DFT results

Calculations on the Fe$_{3}$Pt$_{4}$Ni$_{2}$(100) surface (space group C2/m, no. 12) (7.8 Å film) with DFT-r2SCAN yield a mean nearest-neighbour (NN) spacing of 2.507 Å, a film thickness (nucleus to nucleus) of 6.456 Å and a minimum distance between any two atoms of 2.407 Å. Calculations on the CdHg$_{4}$Se$_{4}$Te(100) surface (space group I$\bar{4}$m2, no. 119) (6.6 Å film) with DFT-r2SCAN yield a mean nearest-neighbour (NN) spacing of 2.650 Å, a film thickness (nucleus to nucleus) of 5.052 Å and a minimum distance between any two atoms of 2.608 Å. Calculations on the BaNiSi(001) surface (space group Cmce, no. 64) (7.5 Å film) with DFT-r2SCAN yield a mean nearest-neighbour (NN) spacing of 2.557 Å, a film thickness (nucleus to nucleus) of 6.289 Å and a minimum distance between any two atoms of 2.126 Å. With DFT-r2SCAN, we obtain for the CaAuIn(100) surface (space group Pnma, no. 62) (14.6 Å film) a mean nearest-neighbour (NN) spacing of 2.894 Å, a film thickness (nucleus to nucleus) of 13.80 Å and a minimum distance between any two atoms of 2.749 Å. Calculations on the CrIr$_{5}$(010) surface (space group Cmmm, no. 65) (17.0 Å film) with DFT-PBEsol yield a mean nearest-neighbour (NN) spacing of 2.607 Å, a film thickness (nucleus to nucleus) of 14.89 Å and a minimum distance between any two atoms of 2.541 Å. Calculations on the Ti$_{2}$TaNb$_{3}$(010) surface (space group P$\bar{1}$, no. 2) (10.7 Å film) with DFT-r2SCAN yield a mean nearest-neighbour (NN) spacing of 2.704 Å, a film thickness (nucleus to nucleus) of 9.108 Å and a minimum distance between any two atoms of 2.601 Å. Calculations on a sheet of AsP5 (space group Cm) (2 layers) with HSE06+D3 yield a mean nearest-neighbour (NN) spacing of 2.238 Å, a height difference Δz between the highest and lowest atoms of 8.372 Å and a mean interlayer d-spacing of 5.349 Å. Calculations on the CeAl(110) surface (space group Cmcm, no. 63) (8.6 Å film) with DFT-PBEsol yield a mean nearest-neighbour (NN) spacing of 2.793 Å, a film thickness (nucleus to nucleus) of 7.094 Å and a minimum distance between any two atoms of 2.592 Å. With DFT-r2SCAN, we obtain for the (010) surface of Sr2Cu (space group Pnma) (4.3 Å film) a mean nearest-neighbour (NN) spacing of 2.781 Å, a film thickness (nucleus to nucleus) of 2.745 Å and a minimum distance between any two atoms of 2.354 Å. With r2SCAN+D3(BJ), we obtain for a freestanding sheet of Ga$_{2}$S$_{2}$Te (space group R$\bar{3}$m, no. 166) (2 layers) a mean nearest-neighbour (NN) spacing of 2.484 Å, a height difference Δz between the highest and lowest atoms of 15.63 Å and a mean interlayer d-spacing of 9.328 Å. Calculations on the Zn$_{2}$VO$_{4}$(100) surface (space group C2/m, no. 12) (10.2 Å film) with DFT-PBEsol yield a mean nearest-neighbour (NN) spacing of 1.874 Å, a film thickness (nucleus to nucleus) of 8.110 Å and a minimum distance between any two atoms of 1.848 Å. With DFT-r2SCAN, we obtain for the RuCo$_{2}$Cu(100) surface (space group I$\bar{4}$m2, no. 119) (3.5 Å film) a mean nearest-neighbour (NN) spacing of 2.454 Å, a film thickness (nucleus to nucleus) of 2.086 Å and a minimum distance between any two atoms of 2.420 Å. With DFT-PBEsol, we obtain for the trimanganese silicide(001) surface (space group Pmmn, no. 59) (8.5 Å film) (remark: doubtful) a mean nearest-neighbour (NN) spacing of 2.406 Å, a film thickness (nucleus to nucleus) of 6.689 Å and a minimum distance between any two atoms of 2.382 Å. With DFT-r2SCAN, we obtain for the Zr$_{4}$RuRh(110) surface (space group P4/mmm, no. 123) (6.9 Å film) a mean nearest-neighbour (NN) spacing of 2.732 Å, a film thickness (nucleus to nucleus) of 4.599 Å and a minimum distance between any two atoms of 2.701 Å. Calculations on the LaYO$_{2}$(10$\bar{1}$0) surface (space group R$\bar{3}$m, no. 166) (11.0 Å film) with DFT-r2SCAN yield a mean nearest-neighbour (NN) spacing of 2.208 Å, a film thickness (nucleus to nucleus) of 9.991 Å and a minimum distance between any two atoms of 2.033 Å. Calculations on the In$_{2}$TiO$_{3}$(100) surface (space group Pnma, no. 62) (17.9 Å film) with DFT-r2SCAN yield a mean nearest-neighbour (NN) spacing of 2.005 Å, a film thickness (nucleus to nucleus) of 18.51 Å and a minimum distance between any two atoms of 1.786 Å. With DFT-PBEsol, we obtain for a film, in (101) orientation, of BaPt$_{4}$Al$_{4}$ (about 8 Å thick (on the ordered crystal's own axes), with Zn for the outermost Al) a mean nearest-neighbour (NN) spacing of 2.515 Å, a height difference Δz between the highest and lowest atoms of 7.178 Å and a separation between a replacement atom and the closest atom in the rest of the thin film of 2.487 Å. With DFT-HSE06, we obtain for the TlCuBiCl$_{6}$(100) surface (space group C2, no. 5) (13.8 Å film) a mean nearest-neighbour (NN) spacing of 2.482 Å, a film thickness (nucleus to nucleus) of 13.08 Å and a minimum distance between any two atoms of 2.217 Å. Calculations on the Ti$_{4}$Al$_{3}$(0001) surface (space group P6$_{3}$/m, no. 176) (4.5 Å film) with DFT-r2SCAN yield a mean nearest-neighbour (NN) spacing of 2.768 Å, a film thickness (nucleus to nucleus) of 2.333 Å and a minimum distance between any two atoms of 2.720 Å. Calculations on the (11-20) surface of V2Ru3Ge2 (space group R3m) (8.3 Å film) with DFT-r2SCAN yield a mean nearest-neighbour (NN) spacing of 2.444 Å, a film thickness (nucleus to nucleus) of 6.563 Å and a minimum distance between any two atoms of 2.369 Å. Calculations on the Au$_{5}$Sn$_{2}$Sb$_{2}$(010) surface (space group C2/m, no. 12) (8.9 Å film) with DFT-PBEsol yield a mean nearest-neighbour (NN) spacing of 2.726 Å, a film thickness (nucleus to nucleus) of 7.754 Å and a minimum distance between any two atoms of 2.679 Å. Calculations on the (010) surface of LaRhSi2 (space group P21/m) (8.2 Å film) with DFT-r2SCAN yield a mean nearest-neighbour (NN) spacing of 2.545 Å, a film thickness (nucleus to nucleus) of 6.295 Å and a minimum distance between any two atoms of 2.312 Å. With DFT-HSE06, we obtain for the Mg$_{2}$Cd$_{3}$S$_{4}$Se(11$\bar{2}$0) surface (space group R3m, no. 160) (8.2 Å film) a mean nearest-neighbour (NN) spacing of 2.450 Å, a film thickness (nucleus to nucleus) of 7.001 Å and a minimum distance between any two atoms of 2.375 Å. Calculations on the Ag$_{6}$Al(101) surface (space group I4/mmm, no. 139) (8.7 Å film) with DFT-r2SCAN yield a mean nearest-neighbour (NN) spacing of 2.745 Å, a film thickness (nucleus to nucleus) of 7.990 Å and a minimum distance between any two atoms of 2.621 Å.